First-principles data

## Fe-Co-Sn compound FeCoSn₄ (I422), neutral vacant tin site, 24-atom cell, chemical potentials of the pure elements
HSE06 results
remark: doubtful: it includes the strain energy of another functional's geometry
formation energy: 0.52 eV

## NaLiZnSe2 (C2/m), (110) surface, 7.6 Å film
PBEsol results
theoretical band gap: 2.24 eV

## Sc₆Se₅Si (C2/m)
PBEsol results
bulk modulus B_0: 86 GPa

## Y-V-Al compound YV₂Al₄ (I4/mmm), (1 0 1)-oriented surface, 4.1 Å thick film
SOGGA results
density of states within about 0.2 eV of the Fermi energy: 1.323 states/eV per atom

## CaLi₂Mg₂N₆Si₂Sr (C2)
HSE06 results
volume: 11.9 A^3/atom

## Ti-Mo-Al compound TiMo₆Al (C2/m), neutral vacant molybdenum site (next to 1 Al, 10 Mo and 3 Ti), 24-atom simulation cell
HSE06 results
density of states within about 0.4 eV of the Fermi energy: 0.651 states/eV per atom

## Sr-Ag compound Sr₂Ag (C2/m)
PBEsol results
heat of formation: -0.19 eV/atom

## C₃₃O₂Si₃₅ (P3), distant dopant pair
GFN1-xTB (tight binding) results
remark: doubtful: it includes the strain energy of another functional's geometry
defect–defect interaction energy (negative if attractive): 0.946 eV

## Ti₃NiS₆ (titanium nickel sulfide) (P3̄1c)
r2SCAN results
density of states within about 0.4 eV of the Fermi energy: 0.444 states/eV per atom

## PdZrMoSe6 (Cm), neutral Se vacancy (site 4 of 6), 27-atom cell
rVV10 results
density of states within about 0.4 eV of the Fermi energy: 0.370 states/eV per atom

## Ta3S4 (P63/m)
LAK results
remark: doubtful: it includes the strain energy of another functional's geometry
heat of formation: -1.09 eV/atom

## SnSi4CGe4 (I-4m2)
vdW-DF2 results
density of states within about 0.4 eV of the Fermi energy: 0.162 states/eV per atom